According to r²SCAN on r²SCAN+rVV10 geometries, a surface Zn atom (bonded to 3 O, and to Si of the adsorbate; 0.3 Å above the adsorbate-free surface's top heavy atom) beside the adsorbed product of the step SiCl3* → SiCl2* + Cl* (earlier: Si2Cl6 dissociates at its bond to SiCl3; SiCl3 = trichlorosilyl) on clean (10-10) surface of wurtzite ZnO (at a coverage of 0.75/nm²) (remark: the product may have lower forms) has a Bader charge on Zn in the ground state of 0.96 e and a Zn Bader charge (core-hole state, incl. hole charge) of 1.43 e.
According to r²SCAN, MoSi2 (space group #180) (C40 crystal, shear plane (0001), shear direction [-12-10], cell otherwise free to relax) (remark: treated as a metal, though r2SCAN gives it a small gap) has a d(Mo–Si) of the most stretched bond at shear strain γ = 22.8% of 2.756 Å and a d(Mo–Si) of the most stretched bond at shear strain γ = 24.5% of 2.648 Å.